## SrLaC4 (P4/mmm, #123)
r2SCAN results
net magnetic moment: 0.0 μB/atom

## Tb4MgAs4Te (I-4, #82)
r2SCAN results
bulk modulus: 74 GPa

## ZnIn22SnO32 (P-42m, #111)
r²SCAN+rVV10 results
volume: 14 Å³/atom

## bixbyite indium(III) oxide
HSE06 results
net magnetic moment: 0.0 μB/atom

## FeAlBP3O12 (P-6, #174)
r²SCAN+U results
bulk modulus: 82 GPa

## Ge7Se (010) surface (Cmcm, #63)
r2SCAN results
work function: 5.1 eV

## Sr4PtSb2 (211) surface (I-42d, #122)
r2SCAN results
remark: perhaps lowered by a distortion
surface energy: 0.6 J/m2

## Ba2Al6SnTe12 (C2)
r2SCAN results
formation energy: -0.9 eV/atom

## HfSn4Ta3S8 (P63/mmc, #194)
r²SCAN+rVV10 results
formation energy: -1.0 eV/atom

## GeW2O6 (P21/c, #14)
r²SCAN+U results
theoretical least direct gap: 0.72 eV

## AuSi2Sb3 (Cc, #9)
r2SCAN results
volume: 28 Å³/atom

## stannite-type Cu2HgSiTe4, temperature: 600, bands: hse06, carriers: electrons, doping: 19
AMSET without the carriers' screening of phonons (r²SCAN's bands fitted to HSE06's, with spin-orbit coupling) results
rate at which polar phonons scatter electrons in the pure crystal at 600 K: 34.6 per ps
Seebeck coefficient with 10¹⁹ electrons per cm³ at 600 K by AMSET: -254 μV/K

## La2O3 (lanthana) (R-3c, #167), (01-12)-oriented surface
r2SCAN results
ionization energy: 4.0 eV

## ScZrMoTc3 (R3m)
r2SCAN results
density: 8.46 g/cm³
energy above competing phases: 25 meV/atom
cohesive energy: 5.97 eV/atom
states at Fermi level: 0.83 per eV per atom

## Bi2SnSe4 (R-3m, #166)
HSE06+D3 results
theoretical least direct gap: 0.52 eV
density: 7.50 g/cm³
energy above competing phases: 10 meV/atom

## Cu14ZnSi4 (101) surface (I-42d, #122)
r2SCAN results
surface energy: 1.5 J/m2

## Ca2AgNi2(AsO4)3 (C2/c, #15)
r²SCAN+U results
density: 4.83 g/cm³
energy above competing phases: -6 meV/atom

## Hf3O2 (R-3c, #167)
r2SCAN results
shear modulus: 119 GPa
Young's modulus: 298 GPa

## CaB2O4 (calcium metaborate) (P21/c, #14)
r2SCAN results
highest vibration at Γ, without the longitudinal shift: 1157 cm⁻¹
share of the strongest infrared line between 770 and 1250 cm⁻¹ in the strength of all: 12 %
strength of the strongest infrared line between 770 and 1250 cm⁻¹: 833 km/mol per formula unit
strength per volume of all the infrared lines between 770 and 1250 cm⁻¹: 76.34 km/mol per Å³
strongest infrared line between 770 and 1250 cm⁻¹: 897 cm⁻¹

## Fe8O9 (P-1, #2)
r²SCAN+U results
bulk modulus: 157 GPa

## Ba2InUS6 (P21/c, #14)
r2SCAN results
net magnetic moment: 0.0 μB/atom

## YCBr (C2/m), spin-orbit: if heavy
r²SCAN with the coupling to phonons results
Sommerfeld coefficient γ in r2SCAN, with any correction for spin-orbit coupling: 2.97 mJ/(mol K²)

## Ca4CrV3O12 (R-3, #148)
r²SCAN+U results
largest atomic moment: 2.63 μB
magnetisation: 0.23 T
size of the spin polarisation at Fermi level: 100 %
lead of parallel spins over the best other order: 4 meV per magnetic atom

## Pb2TiGeO6 (Fm-3m, #225)
HSE06 results
remark: without LO-TO splitting
highest zone-center phonon frequency: 803 cm-1

## ZrCuBi (112) surface (P4/nmm, #129)
r²SCAN+rVV10 results
surface energy: 0.5 J/m2

## K3Pb5ThF17 (P1, #1)
r2SCAN results
bulk modulus: 44 GPa

## Si3C2 (I41/amd, #141)
r²SCAN+rVV10 results
shear modulus: 113 GPa
Young's modulus: 283 GPa

## Rb2ZrAs2 (Ibam, #72)
r2SCAN results
electronic permittivity: 6.01

## In4Te2S (Pnnm, #58)
r²SCAN+rVV10 results
theoretical band gap: 0.3 eV

## 10H-silicon carbide (P3m1, #156)
r2SCAN results
hydrostatic piezoelectric coefficient: 0.1 pC/N
least principal strain coefficient in a field along the polar axis: 0.0 pC/N
largest piezoelectric shear coefficient: 0.1 pC/N
largest coupling of a shear thickness vibration: 0.0 %

## Ra4Ba4PtHf7O24 (P-43m)
the Bethe-Salpeter equation (on r²SCAN's bands) results
binding energy of the lowest singlet exciton by the Bethe-Salpeter equation: 1.218 eV
height of the lowest singlet exciton above the lowest triplet: 375.0 meV

## RuIr2ZnGa2SnGe (100) surface (Pnn2, #34)
r2SCAN results
surface energy: 1.8 J/m2